Calculated properties

LAK on r²SCAN geometries predicts that an O atom (bonded to 3 Ga at 1.88 to 1.90 Å) in low-density amorphous InGaZnO<sub>4</sub> (5.53 g/cm³) (no defects, quench #6) (remark: such values missed their lab check; a learned potential made the glass) has a ¹⁷O NMR quadrupolar coupling parameter C_Q of 4.79 MHz.